Computed values

amorphous Si3N4 with 4.3 NH2 and 4.3 NH per nm², carrying the product of N-H* + Ru(acac)2(CO)2 → N-Ru(acac)(CO)2* + Hacac, H2 adsorbed, 10 Pa gas pressure, 2.33 nm² cell by transition-state theory on r2SCAN+rVV10 (remark: not checked against measurements; one patch of a glass that a learned potential made; the precursor's own reaction is doubtful; the slab has a lower form) => log10 of the equilibrium fractional coverage by the intact molecule, ignoring reactions (250 °C) -6.7
clean TiN(100), full inhibitor layer of acetone (bound by acetone → C3H5O* + ½ H2), in-plane cell area 1.78 nm², areal density of 3.4 molecules/nm² by rev-vdW-DF2//r2SCAN+rVV10 (remark: r2SCAN+rVV10 missed its lab check on layers' densities and losses) => mean reaction energy per molecule -1.14 eV